At the LDA on r2SCAN+rVV10 geometries level, a free-standing (110) slab of cubic (Fm-3m) ZrO2 with 8 cation layers (with 3 H2O taken up on each face per 36 Å² cell) (remark: the same calculation in r2SCAN+rVV10 missed its lab check; the film left that phase as it relaxed, and what it became depends on the search; rough, as the bare film leaves this phase) shows a total-energy change on adsorption per H2O added to the pristine slab (negative if stabilizing) of -1.602 eV. At the r2SCAN+rVV10 level, V_O near the a-HfO2/1L-WSe2 interface (6.3 Å into the amorphous HfO2 from interface 2, at a site bonded to 3 Hf, Fermi level at the VBM of monolayer WSe2, against O2 molecules) (remark: one site in one model; not checked against measurements) shows a defect formation energy E_f for q = +1 of 5.86 eV and a defect formation energy E_f for q = 0 of 6.99 eV.